Computed values

Task: estimate the DFT-r2SCAN result for trigonal ordered Rb0.5Li0.5Cl [P3_121] (metal: Li, start: crystal).
Answer: onset voltage of reduction relative to lithium 0.00 V, Li capacity of the first reduction step 0 mAh/g and Li capacity of the first oxidation step 109 mAh/g